At the PBE level, Y2Sc3InN6 (Cm) shows an orientationally averaged effective hole mass (harmonic average) of 0.523 m0 and a mixing enthalpy with respect to C2/m Sc5InN6 and C2/m Y5InN6 of 36.38 meV atom⁻¹.

According to r²SCAN+rVV10, WSSe (Imm2) has an orientationally averaged effective hole mass (harmonic average) of 0.702 m0.

According to PBEsol, Al1 Ga1 O6 Sc2 (#146) has an orientationally averaged effective hole mass (harmonic average) of 1.810 m0.

According to r2SCAN, ZrO2 (P42/nmc) (remark: doubtful) has an orientationally averaged effective hole mass (harmonic average) of 1.473 m0.